MgCN2 (R-3m) / TPSS / mean electron effective mass 0.96 electron masses
zinc-blende cadmium sulfide, under biaxial strain of -0.75% in the (111) plane / DFT (LDA) / mean electron effective mass 0.12 electron masses [measured: unstrained CdS (phase not stated): electron mass = 0.21 m_e (averaged effective mass)]
calcium selenide (No. 194) / DFT-PBEsol / mean electron effective mass 0.52 electron masses
rutile MgF2 (P42/mnm), +2% uniaxial strain along [001] / DFT-PBE / mean electron effective mass 0.53 electron masses
antifluorite potassium telluride, biaxially strained by +2% in the (001) plane, cell otherwise fixed / DFT-PBE / mean electron effective mass 0.29 electron masses
GaAl2P2As (No. 119) / DFT-PBEsol (remark: doubtful) / mean electron effective mass 0.33 electron masses
wurtzite boron nitride, under biaxial strain of -0.8% in the (11-20) plane / PBE+D2 / mean electron effective mass 0.41 electron masses
GaAl2P3 (No. 119) / r²SCAN+D3(BJ) (remark: doubtful) / mean electron effective mass 0.33 electron masses
zinc-blende aluminum phosphide, at 6 gigapascals / rSCAN / mean electron effective mass 0.31 electron masses
cubic lead magnesium tungstate / DFT-r2SCAN / mean electron effective mass 1.02 electron masses
titanium orthosilicate (No. 65) / DFT-PBE / mean electron effective mass 0.83 electron masses
antifluorite lithium telluride, +2.4% uniaxial strain parallel to [111] / LDA (VWN) / mean electron effective mass 0.35 electron masses
B3 aluminum arsenide, under biaxial strain of -1.6% in the (110) plane / PBE+D4 (remark: doubtful: the result may have an error that comes from the set-up or the analysis) / mean electron effective mass 0.33 electron masses [measured: unstrained AlAs (F-43m): electron mass = 0.71 m_e (density-of-states, X minimum)]
sodium indate (No. 166), -2.25% uniaxial strain parallel to [0001] / GLLB-SC / mean electron effective mass 0.37 electron masses
rock-salt sodium chloride / WC / mean electron effective mass 0.39 electron masses
Li2InGaTe4 (No. 82) / DFT (LDA) (remark: doubtful) / mean electron effective mass 0.20 electron masses
B2NP (No. 156), under biaxial strain of +1.5% in the (0001) plane / GFN1-xTB (tight binding) / mean electron effective mass 0.63 electron masses
BaFBr (No. 129), in the BaFCl lattice / DFT-PBEsol / mean electron effective mass 0.48 electron masses
anatase titanium dioxide, at 5 gigapascals / DFT-PBE / mean electron effective mass 0.58 electron masses [measured: TiO2 (anatase, I41/amd) at ambient pressure: electron mass = 1 m_e (approximate)]
wurtzite cadmium selenide, biaxially strained by -3% in the (0001) plane, cell otherwise fixed / r²SCAN+rVV10 / mean electron effective mass 0.10 electron masses [measured: unstrained CdSe (P63mc): electron mass = 0.13 m_e (at Γ)]
zinc-blende aluminum antimonide, +2.25% uniaxial strain parallel to [111] / optB88-vdW (remark: doubtful) / mean electron effective mass 0.07 electron masses [measured: unstrained AlSb (F-43m): electron mass = 0.3 m_e (mean value)]
cesium peroxide (No. 194) / DFT-PBEsol / mean electron effective mass 0.89 electron masses
wurtzite AlN (P63mc), +3% uniaxial strain along [11-20] / DFT-PBE / mean electron effective mass 0.29 electron masses
δ-HAlO2 (No. 31), under biaxial strain of -1.5% in the (001) plane / DFT-PBEsol / mean electron effective mass 0.40 electron masses
AlB2N2P (P3m1) / BLYP / mean electron effective mass 0.43 electron masses
Li8Te3O (No. 221) / DFT-PBEsol / mean electron effective mass 0.38 electron masses
rock-salt cesium fluoride, at 1 gigapascals / TASK / mean electron effective mass 0.58 electron masses
ZrSiC2 (P3m1), +1.2% uniaxial strain along [11-20] / DFT-r2SCAN (remark: doubtful) / mean electron effective mass 0.28 electron masses
GaAlN2 (R-3m), on the lattice of InAlN2 / DFT-PBEsol / mean electron effective mass 0.27 electron masses
chalcopyrite LiGaTe2 (I-42d), at 0.5 GPa / DFT-PBEsol / mean electron effective mass 0.48 electron masses
KScTe2 (No. 166) / DFT-PBEsol / mean electron effective mass 0.59 electron masses
cesium auride (No. 221), -3.6% uniaxial strain parallel to [001] / DFT-PBEsol / mean electron effective mass 0.22 electron masses